crystal  space group  case  measured  method  remark  ω_max(Γ) [cm⁻¹]
InAl2SbAs2  #44  -  -  PET-OMAD-S (machine-learned potential)  without LO-TO splitting  345
indium cobalt antimonide InCo2Sb  #187  -  -  SevenNet-0 (machine-learned potential)  doubtful: it relaxed to a cell whose proportions differ from the given one's by over 8%; without LO-TO splitting  196
lanthanum scandium aluminum oxide LaScAl2O6  #155  -  -  SevenNet-l3i5+D3(BJ) (machine-learned potential)  without LO-TO splitting  751
TiO2-II  Pbcn  -1.5% uniaxial strain along [001]  unstrained TiO2 (rutile, P42/mnm): highest zone-centre phonon 826 cm⁻¹ (single crystal, B2g mode)  SevenNet-l3i5+D3(BJ) (machine-learned potential)  without LO-TO splitting  793
half-Heusler TiPtGe  -  (111) plane strained biaxially by +1%, remaining dimensions unchanged  -  DFT-PBEsol  without LO-TO splitting  240
yttrium scandium indium nitride YScInN3  #107  -  -  DFT-PBEsol  without LO-TO splitting  575
InB3N4  #156  -  -  DFT (r2SCAN)  without LO-TO splitting  1239
Ti2Pt2SiGe  #115  -  -  DFT (r2SCAN)  without LO-TO splitting  342